## Sc6RuCo (I4/mmm)
r²SCAN results
remark: doubtful
lowest optical phonon at the zone centre (negative if imaginary): 67.22 cm⁻¹

## Ta5Ga3 (I4/mcm), (100) surface, 10.2 Å film
PBEsol results
surface energy: 2.83 J/m2

## WIr2Rh (Amm2), neutral vacancy on the iridium sublattice (V(Ir)) (site 3 of 3), 32-atom cell, from the pure elements
r²SCAN results
formation energy: 2.68 eV

## Ba2Au5SbAs2 (P-4m2)
PET-OMat-S (machine-learned potential) results
formation energy: -0.46 eV/atom

## SrCuCrAs2 (I-4m2), zirconium-on-strontium substitution (Zr(Sr)), 1 in 5
r²SCAN results
lattice constant a: 4.005 Å
lattice constant c: 12.22 Å
mean distance from the doped site to its 8 nearest neighbours: 3.171 Å
change in volume per atom: -4.504 %

## Tl2ZrS3 (P2_1/m), antimony-on-zirconium substitution (Sb(Zr)), 1 in 4
HSE06 results
theoretical widest gap near the Fermi level: 0.902 eV
theoretical gap between filled and empty levels: 0.000 eV

## Sr4O2TeSe (Amm2)
r2SCAN0 results
remark: doubtful: it includes the strain energy of another functional's geometry
energy of mixing from Sr2OTe and Sr2OSe in the Cmcm structure: 8.653 meV/atom

## Ba2BiTaO6 (R-3), tellurium-on-bismuth substitution (Te(Bi)), 1 in 4
r²SCAN results
net spin moment of the cell: 1 μB
largest spin moment on one atom: 0.134 μB

## Mg2PdSn2 (I4_1/amd), (001) surface, 19.6 Å film
r2SCAN+D3(BJ)-ATM results
work function: 4.04 eV

## HfPdAgAl (F-43m)
PBEsol results
lowest optical phonon at the zone centre (negative if imaginary): 99.92 cm⁻¹

## Ca3Pt2Ni7 (R-3m)
HSE06 results
density of states within about 0.4 eV of the Fermi level: 0.312 states/eV per atom
spin polarisation near the Fermi level: -20.90 %
largest spin moment on one atom: 0.673 μB

## CdS (R3m)
LDA results
theoretical widest gap near the Fermi level: 0.845 eV
theoretical gap between filled and empty levels: 0.845 eV
experiment: CdS (P63mc): band gap = 2.4 eV (295 K)

## Sn2SiGe2 (P1), neutral Si vacancy (next to 3 Ge and 1 Sn), 30-atom cell, from the pure elements
HSE06 results
remark: doubtful: it includes the strain energy of another functional's geometry
formation energy: 1.08 eV

## TaPtSe3Te (Cm), isolated sheet, 2 layers
r2SCAN+D3(BJ) results
remark: doubtful
work function: 4.37 eV

## HfNbNiSi2 (C2/m), (010) surface, 7.6 Å film
HSE06 results
theoretical band gap: 0.00 eV

## CaPdNi2 (R-3m), neutral Ca vacancy (6-fold site), 36-atom cell, from the pure elements
MACE-MPA-0 (machine-learned potential) results
formation energy: 3.43 eV

## SnGe (P2_1), (100) surface, 12.6 Å film, hydrogen-capped
PBEsol results
surface energy relative to the bulk and H2 molecules: 0.529 J/m²

## Ta5Co (Cmmm)
PBEsol results
volume: 16.4 Å³/atom

## Ba3P2O2Se6 (P-3m1)
LDA results
remark: doubtful: it includes the strain energy of another functional's geometry
formation energy: -1.55 eV/atom

## Ba2MgZn3Si4 (P-4m2), Ga substituting for Zn (4-fold site), 1 in 12
r²SCAN results
substitution energy: -0.24 eV

## Ti2ZnN MAX phase, sulfur-on-nitrogen substitution (S(N)), 1 in 8
r²SCAN results
substitution energy: 2.58 eV

## zinc-blende ZnS (F-43m), Au substituting for Zn, 3.7% Au
r²SCAN results
net spin moment of the cell: 1 μB
largest spin moment on one atom: 0.232 μB

## La3Mn4Sn4 (Immm)
r²SCAN results
remark: not the ground state
theoretical band gap: 0.00 eV

## Ag2GeSSe2 (Cmc2_1), (100) surface, 12.1 Å film
r²SCAN results
electron affinity: 4.52 eV